Calculated properties

formula & case & functional & remark & transition level above valence band of Si0.5Ge0.5 (0/-1) [eV] \\
\hline
near-interface Ge vacancy in SiO$_2$/Si$_{0.5}$Ge$_{0.5}$(001) (Si$_{0.5}$Ge$_{0.5}$ pseudomorphic to Si) & 3.3 Å into the Si0.5Ge0.5 from interface 2, at a site bonded to 2 Ge + 2 Si & TASK & one site in one model; one charge is only metastable; a nearby site is lower; a lower state of another sort isn't counted; not converged with the cell's size; the same calculation in HSE06 missed its lab check & -0.11 \\